Compound; Space group; System; Functional; Remark; Result
(0001) surface of β-Si3N4 bearing 6.0 OH and 6.0 NH per square nanometer; -; band of the antisymmetric deformation of CH3 bonded to Si (6 modes per cell) at the reacting site after the step O-H* + SiMe3(NMe2) → O-SiMe3* + HNMe2, 1.5 nm² supercell; r2SCAN+rVV10; "such values missed their lab check in r2SCAN+rVV10; the product may have lower forms"; "ν̃_harm of the band's lowest-wavenumber component 1438 1/cm; highest harmonic normal-mode frequency within the band 1464 1/cm; harmonic wavenumber for polarization perpendicular to the surface 1463 1/cm; band position (harmonic, electric vector parallel to the surface) 1447 1/cm"
sinoite (disilicon dinitride oxide); -; vanadium replacing silicon, charge -2, spin 3/2, about C1 symmetry, nucleus: Si with 1 O at 1.64 Å and 3 N at 1.65 to 1.75 Å, 3.06 Å from the atom with the most spin; HSE06 hybrid DFT; the isotropic part lacks core polarization; "smallest-magnitude principal value of the ²⁹Si hyperfine tensor -7.46 MHz; median-magnitude eigenvalue of A(²⁹Si) -7.57 MHz; ²⁹Si HF tensor principal value A_ii (largest in magnitude) -9.10 MHz"
amorphous InZnO_x (In/Zn = 1/2); -; "O atom (bonded to 3 In and 1 Zn; 3.03 Å from the defect) at an O vacancy (charge +2; the missing O was bonded to 3 In and 1 Zn; nearest metals In at 2.2 Å, Zn at 2.2 Å, In at 2.5 Å, In at 2.5 Å and Zn at 3.2 Å)"; HSE06 on r2SCAN geometries; "such values missed their lab check; a learned potential made the glass; includes a lasting rearrangement of the glass"; oxygen-17 quadrupolar coupling C_Q -1.48 MHz
one Sc atom on suspended single-layer 1H-WSe2 with a vacancy cluster of one W plus three nearest-neighbour Se atoms, cut from the top face; -; -; RPBE on r2SCAN+rVV10 geometries; "not checked against measurements; leaving the opening costs more"; "top-to-bottom penetration barrier (E_b) from the as-landed adsorbed state 0.44 eV; permeation barrier through the sheet from the lower side, relative to the adsorption site where the atom lands 0.08 eV"
wurtzite cadmium(II) sulfide; P6_3mc, no. 186; gadolinium replacing cadmium (Gd_{Cd}), under the most favourable growth conditions for the dopant, Δμ_Gd = -3.68 eV and Δμ_Cd = 0 eV relative to the elemental phases; r2SCAN+rVV10 with HSE06 band edges + a hydrogenic model with r2SCAN's band mass; "the guest's 4f shell is frozen; not checked against measurements"; defect formation energy of the 0 charge state for E_F at the valence band edge 1.45 eV
cubic yttrium(III) oxide; -; iron replacing yttrium (Fe_{Y}), 6-fold O-coordinated Y site, mean distance 2.28 Å, total magnetic moment 4 μB for q = +1 and 5 μB for q = 0; DD-r2SCAN; "the host also self-traps holes; such values missed their lab check"; "photon energy of vertical emission on hole capture at charge 0, if radiative 0.24 eV; vertical photoionization energy for hole emission from charge state +1 2.53 eV"
C atom in an interstitial position near the boundary between nitrided SiO2 and 4H-SiC polar faces; -; 0.6 Å into the amorphous SiO2 from interface 2, the C face, (000-1), of 4H-SiC against nitrided SiO2, bonded to 1 N + 1 O + 1 Si at charge +2, bonded to 1 N + 1 O + 2 Si at charge -2; HSE06 hybrid DFT; "one site in one model; a metastable level; its depth differs with its charge; this method missed its lab check"; "Fermi level above the 4H-SiC VBM at which charge states +2 and +1 have equal formation energy 0.26 eV; E_C − E(+2/+1) for 4H-SiC 2.88 eV; Fermi level above the amorphous SiO2 VBM at which charge states +2 and +1 have equal formation energy 2.53 eV; thermodynamic transition level (+2/+1), energy below the conduction band minimum of amorphous SiO2 4.94 eV"
B-on-Si substitution at the tetragonal-MoSi2(110)/Ru(0001) coincidence interface; -; 1.24 nm² of interface per solute atom, supercell with 7:19 surface cells, rotation angle 4.2°, in-plane strains in Ru of 1.6% and 1.3%; DFT (PBEsol); "the same calculation in r2SCAN missed its lab check; an idealized interface, with no sites tried inside the Ru; the conductor would break within itself first"; Rice-Wang ΔW_sep per solute, solute retained on the cleaved MoSi2 surface (< 0 embrittling) 0.49 eV
Ga dangling bond with three As back-bonds plus an added Cl atom near the interface between HfO2 and GaAs(110); -; interface 2: lower (110) face of GaAs abutting HfO2, 0.9 Å into GaAs; r2SCAN meta-GGA; "one site in one model; the site was built around H, so may be tight; a lower structure may be missing; the passivant also bonds to other atoms; not checked against measurements"; "ΔE(passivation) with Cl2 molecules as the source or sink of atoms, for ε_F at midgap in GaAs (negative values exothermic) -2.10 eV; reaction energy of passivation by HCl with 1/2 H2 released (negative if exothermic), E_F at mid-gap of GaAs -1.13 eV"
the aqueous cleavage of the Si-N bond of SiF3-NHSi(NH2)3 (a cluster model of silicon nitride) by HF; -; 3 further explicit waters, etchant at 1 mol/L, an alternative to the lowest path found, associative path; ωB97M-V/SMD//B3LYP-D4; "this method missed its lab check; ωB97M-V's Si-N barriers are far below those from measured etch rates"; Δ‡G at 25 °C (greatest increase from the reactants or any preceding local minimum) 60.4 kJ/mol
intermediate for Ga-N bond breaking in GaN wet etching by aqueous F⁻ (cluster model GaCl2(H2O)-NHGa(OH)2(H2O)); -; "3 further explicit waters, etchant at 1 mol/L, a path on which the metal first binds the new group; at this point: with the bond whole and a new group other than water on the metal"; B3LYP-D4/C-PCM; -; "interatomic distance r(Ga-N) for the bond to the departing group 1.938 Å; Ga–F bond distance (new bond) 1.833 Å; angle between the newly bound group and the leaving group at the reaction center 108 deg"
beta-Ga2O3; C2/m; N on O's site next to Zr on Ga's site, in its lowest form at each charge; HSE06 hybrid DFT; "the pair may not be bound; the supercell may bias an open shell's anisotropy; not checked against measurements"; "change in defect formation energy at -1.5% volumetric strain under hydrostatic deformation, charge state +1, Fermi level at the VBM 178 meV; change in defect formation energy at +1.5% volumetric strain under hydrostatic deformation, charge state +1, Fermi level at the VBM -175 meV; formation enthalpy change of the defect in charge state +1 with -2% equibiaxial strain in the (001) plane, Fermi energy at the valence-band edge 438 meV; formation enthalpy change of the defect in charge state +1 with +2% equibiaxial strain in the (001) plane, Fermi energy at the valence-band edge -337 meV; change in defect formation energy at -1% strain under uniaxial stress along [100], charge state +1, Fermi level at the VBM 55 meV; change in defect formation energy at +1% strain under uniaxial stress along [100], charge state +1, Fermi level at the VBM -53 meV"
AlSb (F-43m) with Sn on 6.25% of the Al sites (1.1×10²¹ cm⁻³); -; periodic array of neutral dopants, at the undoped r2SCAN+rVV10 lattice, no spin-orbit coupling; LAK on r2SCAN geometries; "not checked against measurements; its carriers are neither clearly free nor bound"; "mag. moment/dopant 0.76 μ_B; Sn magnetic moment 0.08 μ_B; mag. moment on the atoms bonded to Sn 0.27 μ_B"
rutile germanium oxide; P4_2/mnm, no. 136; yttrium replacing germanium (Y_{Ge}), total magnetic moment 1 μB for q = 0 and 0 μB for q = -1; HISS; -; "mass-weighted atomic displacement between the relaxed 0 and -1 charge states 3.20 amu^½ Å; max. atomic displacement, 0/-1 0.24 Å"
elementary step CH3CH2I* → C2H5* + I* on PF3-covered Mo(110) with 3.6 preadsorbed PF3 per nm²; -; 1.12 nm² surface supercell; r2SCAN+rVV10//rev-vdW-DF2; "the same calculation in rev-vdW-DF2 missed its lab check on clean surfaces' barriers; any barrier to entering the layer is left out; further bonds break past the saddle"; transition-state energy relative to the gas-phase reactant -1.66 eV
cubic diamond (carbon); -; substitutional palladium (Pd_{C}), charge -1, spin 3/2, about Td symmetry, nucleus: Pd with 12 C at 1.87 to 2.58 Å, part of the defect and with the most spin; DD-PBE0 on HSE06 geometries; "transition-metal guests' couplings missed their lab check; the orbital term is left out, and may be large"; anisotropic hyperfine parameter b for ¹⁰⁵Pd (A∥ = a + 2b) 0.00 MHz
TiO2 (titania); P4_2/mnm, no. 136; rutile-type structure, shear on (110) along [001], other stresses relaxed; r2SCAN meta-GGA; past the first instability in r2SCAN; "lowest phonon frequency at 3.5% shear strain (small-supercell wavevectors, translational modes excluded, negative if imaginary) -1.76 THz; lowest phonon frequency at 7% shear strain (small-supercell wavevectors, translational modes excluded, negative if imaginary) -4.32 THz; lowest phonon frequency at 14% shear strain (small-supercell wavevectors, translational modes excluded, negative if imaginary) -7.81 THz; lowest phonon frequency at 21% shear strain (small-supercell wavevectors, translational modes excluded, negative if imaginary) -10.70 THz"
clean (001) surface of Si0.25Ge0.75, 2×1-reconstructed; -; gain peak (mostly the Si-H stretch of SiH bonded to two Ge and Si) in the infrared difference spectrum (after less before, reacting groups only, field normal to the surface, 20 cm-1 line width) of the step SiH3CH3(g) → SiH2CH3* + H* (at the two atoms of one dimer (bare Si and bare Si)), 2.5 nm² supercell; r2SCAN+rVV10; the product may have lower forms; wave number (harmonic) 2149 1/cm
H abstraction from one dmpd ligand, Ru(dmpd)2* → Ru(CH3C(CH)CHC(CH2)CH3)(dmpd)* + H*, on CO-covered Ru(10-15) (5.9 nm⁻²); -; 1.69 nm² cell, dmpd: 2,4-dimethylpentadienyl; harmonic transition-state theory on optB88-vdW//rev-vdW-DF2; "the same calculation in rev-vdW-DF2 missed its lab check on clean surfaces' barriers; any barrier to entering the layer is left out; may be too fast, as any rise to the separated fragments isn't counted"; log10(s_r) at 300 °C, with s_r the reactive sticking coefficient without blocking by the layer 0.0
InGaZnO4 (indium gallium zinc oxide); P2/m, no. 10; gallium-oxygen pair (Ga_{Zn}–O_{i}), cation-ordered structure, total magnetic moment 1 μB for q = 0 and 0 μB for q = -1; DD-r2SCAN; "one charge is never the lowest (negative U); such values missed their lab check"; PL band width W(0 K) for hole capture by the -1 state 0.43 eV
one additional He atom incorporated in an amorphous Ti37Al27C36 matrix; -; multi-cell average, minimum-energy site; r2SCAN meta-GGA; "a most stable site has a host atom moved to another place, and a lower one may have been missed; a learned potential made the glass"; "d_NN of He 1.95 Å; coordination of He 1.3"
4H-carborundum; -; carbon-fluorine pair (C_{Si}–F_{C}), hk pair with h on the Si sublattice and k on the C sublattice, net magnetic moment 0 μB when the charge is +1 and 1 μB when it is 0; r2SCAN meta-GGA; "may be a broken-symmetry spin state; such values missed their lab check"; "lattice relaxation energy in charge state +1, starting from the relaxed structure of charge state 0 0.64 eV; lattice relaxation energy in charge state 0, starting from the relaxed structure of charge state +1 0.69 eV"
the aqueous cleavage of the Si-Si bond of SiH3-SiH3 (a cluster model of silicon) by water; -; no further explicit waters, etchant at 1 mol/L, direct path with no adduct; DLPNO-CCSD(T)/CBS//B3LYP-D4 plus ωB97M-V/SMD solvation; this method missed its lab check; "Δ‡G at 25 °C (greatest increase from the reactants or any preceding local minimum) 186.3 kJ/mol; log10 of the Eyring rate constant per bond (s⁻¹) in pure water at 25 °C -19.8"
(111) surface of silicon with one H atop every top-layer Si atom; -; "etch step Cl2(g) → Cl (on a further Si) + Cl (on a further Si), with the surface's Si-Si and Si-Si parted, and Si-H formed (the first reaction of Cl2 near the Si-Si back bond of (*Si)SiCl3; once the site has reacted with 2 HCl), surface unit cell of 1.15 nm²"; r2SCAN+rVV10; -; "ΔZPE of activation from the adsorbed state -0.05 eV; change in zero-point energy from the separated reactants to the transition state -0.04 eV; zero-point correction to the adsorption energy before reaction 0.01 eV; zero-point energy correction to the reaction energy, from separated reactants to product 0.02 eV"
ZrSiO4; I41/amd; Rh on Zr's site; r2SCAN meta-GGA; -; "nearest-neighbour Rh–O distance, charge state -1 2.01 Å; Rh dopant offset from the lattice site at q = -1 0.45 Å; nearest-neighbour Rh–O distance, charge state -3 2.08 Å; Rh dopant offset from the lattice site at q = -3 0.67 Å; nearest-neighbour Rh–O distance, charge state -4 2.19 Å; Rh dopant offset from the lattice site at q = -4 0.72 Å"
S/Ge(100), coverage 0.8 S nm⁻², adsorbed on the clean p(2×2) buckled-dimer reconstruction; -; surface unit cell of 1.28 nm²; r2SCAN+rVV10; -; "mean QTAIM (Bader) atomic charge of added S bonded to 2 Ge -0.73 e; mean S-Ge bond length for added S bonded to 2 Ge 2.272 Å"
bixbyite indium sesquioxide; -; molybdenum-vacancy pair (Mo_{In}–V_{In}), q = +1, S = 1/2, 6-fold and 6-fold coordinated In sites with mean O–In distances of 2.18 and 2.19 Å, approximate C1 symmetry; HSE06 hybrid DFT; this charge is never the stable one; "spin population summed over all In atoms -0.02 electrons; spin population summed over all Mo atoms 0.00 electrons; spin population summed over all O atoms 1.02 electrons"
CoAl; Pm-3m; in compression along [111], other stresses relaxed; r2SCAN meta-GGA; -; "lateral strain normal to both the load axis and [1-10] at 12% axial compression 2.2 %; lateral strain normal to both the load axis and [1-10] at 14% axial compression 2.6 %; lateral strain normal to both the load axis and [1-10] at 16% axial compression 3.0 %"
freestanding 2H-phase WSe2 monolayer with one W atom replaced by Mo under 2% in-plane biaxial tension; -; -; HSE06 hybrid DFT; such sites, shapes and spins missed their lab check; "total magnetic moment (spin only) in charge state 0 0.0 μ_B; nearest-neighbour Mo–Se distance in charge state 0 2.53 Å; q_Bader(Mo), charge state 0 1.04 e"
HfSiO4 (hafnium orthosilicate); I4_1/amd, no. 141; boron-phosphorus pair (B_{Si}–P_{Si}), lowest formation energy configuration for each q; HSE06 hybrid DFT; "the supercell may bias an open shell's anisotropy; not checked against measurements"; "change in defect formation energy at -1.5% volumetric strain under hydrostatic deformation, charge state +1, Fermi level at the VBM -165 meV; change in defect formation energy at +1.5% volumetric strain under hydrostatic deformation, charge state +1, Fermi level at the VBM 153 meV; formation enthalpy change of the defect in charge state +1 with -2% equibiaxial strain in the (001) plane, Fermi energy at the valence-band edge -133 meV; formation enthalpy change of the defect in charge state +1 with +2% equibiaxial strain in the (001) plane, Fermi energy at the valence-band edge 31 meV; E_form(ε = -1%) − E_form(ε = 0), uniaxial σ ∥ [100], q = +1, E_F = E_V, lowest-energy orientation -56 meV; E_form(ε = +1%) − E_form(ε = 0), uniaxial σ ∥ [100], q = +1, E_F = E_V, lowest-energy orientation -18 meV"
CdTe (cadmium(II) telluride); -; tellurium divacancy (V_{Te}–V_{Te}), lowest formation energy configuration for each q; r2SCAN meta-GGA; not checked against measurements; "relaxation volume in charge state 0 -38.3 Å3; min. slope of formation energy vs. (001) biaxial tensile strain across orientational variants of the defect, charge 0 46 meV/%; upper bound over defect orientations of the formation energy change per unit tensile biaxial strain in the (001) plane, defect charge 0 97 meV/%; dE_f/dε for uniaxial stress ∥ [110] (ε > 0 in tension, q = 0, min. over orientations) 14 meV/%; maximum ∂E_form/∂ε over orientations, uniaxial tension along [110] with lateral relaxation, charge state 0 73 meV/%"
hydroxylated α-Al2O3(0001) with 15.3 bridging OH per nm²; -; "reaction O-H* + (O)2TaCl3* → (O)3TaCl2* + HCl (later ligand exchange; following O-H* + TaCl5 → O-TaCl4* + HCl and then O-H* + O-TaCl4* → (O)2TaCl3* + HCl; the grafted Ta is bonded to two O and one OH of the surface), 1.37 nm² surface cell"; r2SCAN+rVV10; not checked against measurements; "energy of reaction including desorption of the gaseous product 1.54 eV; reaction energy to the adsorbed products, before desorption 0.99 eV; desorption energy of the gaseous byproduct 0.56 eV"